{"formula": "Sn2Mn5Ti", "sg": "#38", "case": "(100) plane strained biaxially by +3%", "xc": "GGA-PBE", "remark": "doubtful", "V/N [Å^3/atom]": 15.2}
{"formula": "4H-SiC", "case": "(0001) plane strained biaxially by +1.5%", "xc": "GW (G₀W₀@PBEsol)", "calculated bandgap [eV]": 3.01, "measured": "unstrained SiC (4H, P63mc): band gap 3.3 eV (approximate)"}